## MgO (magnesia) (Fm-3m, cubic), Ti–Na complex (TiMg–NaMg), charge 0, spin 1/2, about Cs symmetry, nucleus: Ti with 6 O at 1.98 to 2.12 Å, part of the defect and with the most spin
DD-PBE0 on HSE06 geometries results
remark: not checked against measurements
quadrupole coupling eQVzz/h of ⁴⁷Ti: 38.0 MHz